Simulation summary

| compound | case | functional | remark | result |
|---|---|---|---|---|
| CCCH2CH2CH(O)CO_ads on iridium (100) | - | optB88-vdW//rev-vdW-DF2 | the same calculation in rev-vdW-DF2 missed its lab check | formation energy (against CH4(g), H2O(g) and H2(g)) 5.58 eV |
| Mg and V co-doped wurtzite AlN (8.33% and 4.17% of cation sites, respectively) | zero pressure, single Al42Mg4V2N48 SQS realization, lowest switching path found with all atoms free to move independently, 48 f.u. | HSE06 on r2SCAN+rVV10 geometries | - | theoretical band gap (at the transition state) 2.48 eV |